Calculated properties

Ti3InO (Cmcm) by r²SCAN => crystallographic density D<sub>x</sub> 6.13 g cm⁻³, ΔE vs. competing phases 26 meV atom⁻¹, cohesive energy 5.13 eV/atom, Fermi-level density of states 0.53 per eV per atom
ScHfN<sub>2</sub> (I4<sub>1</sub>/amd) by r²SCAN => crystallographic density D<sub>x</sub> 9.15 g cm⁻³, ΔE vs. competing phases -8 meV atom⁻¹, cohesive energy 7.13 eV/atom, Fermi-level density of states 0.22 per eV per atom
BaPdF4 (P4/mbm) by r2SCAN+rVV10 => crystallographic density D<sub>x</sub> 5.20 g cm⁻³, ΔE vs. competing phases 22 meV atom⁻¹, cohesive energy 4.50 eV/atom; vs lab value: BaPdF4 (KBrF4 type, I4/mcm): density 5.16 g/cm³ (X-ray)
double perovskite LiSr<sub>2</sub>ReO<sub>6</sub> (I4/m) by r²SCAN => crystallographic density D<sub>x</sub> 6.34 g cm⁻³, ΔE vs. competing phases -26 meV atom⁻¹, cohesive energy 5.52 eV/atom
BeRuNOF5 (P-1) by optB86b-vdW => crystallographic density D<sub>x</sub> 3.27 g cm⁻³, ΔE vs. competing phases 40 meV atom⁻¹
As<sub>2</sub>Se<sub>5</sub> (Ama2) by r2SCAN+rVV10 => crystallographic density D<sub>x</sub> 4.42 g cm⁻³, ΔE vs. competing phases 36 meV atom⁻¹, cohesive energy 2.87 eV/atom; vs lab value: As2Se5 (amorphous, glass): density 4.53 g/cm³
TiNb<sub>3</sub>O<sub>6</sub> (R-3) by r²SCAN => crystallographic density D<sub>x</sub> 5.37 g cm⁻³, ΔE vs. competing phases -53 meV atom⁻¹, cohesive energy 6.87 eV/atom
Ir3AlGe3 (P41212) by r²SCAN => crystallographic density D<sub>x</sub> 12.07 g cm⁻³, ΔE vs. competing phases 60 meV atom⁻¹, cohesive energy 5.69 eV/atom
RaLa4Ti4O15 (P-3c1) by r²SCAN => crystallographic density D<sub>x</sub> 6.70 g cm⁻³, ΔE vs. competing phases 35 meV atom⁻¹, cohesive energy 6.83 eV/atom
LiNi<sub>4</sub>O<sub>5</sub> (C2/m) by r²SCAN => crystallographic density D<sub>x</sub> 6.12 g cm⁻³, ΔE vs. competing phases 21 meV atom⁻¹, cohesive energy 4.74 eV/atom, Fermi-level density of states 0.48 per eV per atom
monoclinic NiP<sub>2</sub> by r²SCAN => crystallographic density D<sub>x</sub> 4.55 g cm⁻³, ΔE vs. competing phases 20 meV atom⁻¹, cohesive energy 4.22 eV/atom; vs lab value: density 4.576 g/cm³ (x-ray)
TiGa<sub>3</sub> (Pm-3m) by r²SCAN => crystallographic density D<sub>x</sub> 6.92 g cm⁻³, ΔE vs. competing phases 72 meV atom⁻¹, cohesive energy 3.63 eV/atom, Fermi-level density of states 0.56 per eV per atom
KNi<sub>2</sub>Ir<sub>3</sub>S<sub>8</sub> (C2/m) by LDA => crystallographic density D<sub>x</sub> 6.94 g cm⁻³, ΔE vs. competing phases 109 meV atom⁻¹, Fermi-level density of states 0.45 per eV per atom
1T-PtS<sub>2</sub> by r2SCAN+rVV10 => crystallographic density D<sub>x</sub> 7.68 g cm⁻³, ΔE vs. competing phases -98 meV atom⁻¹, cohesive energy 4.54 eV/atom; vs lab value: density 7.66 g/cm³ (hexagonal, powder), cohesive energy 4.25 eV per atom (heats of formation)
BaN<sub>4</sub> (Pnma) by r²SCAN => crystallographic density D<sub>x</sub> 3.92 g cm⁻³, ΔE vs. competing phases 64 meV atom⁻¹, cohesive energy 4.59 eV/atom, Fermi-level density of states 0.36 per eV per atom
TlBiP<sub>2</sub>Se<sub>6</sub> (P2<sub>1</sub>) by r²SCAN => crystallographic density D<sub>x</sub> 5.63 g cm⁻³, ΔE vs. competing phases -16 meV atom⁻¹, cohesive energy 2.94 eV/atom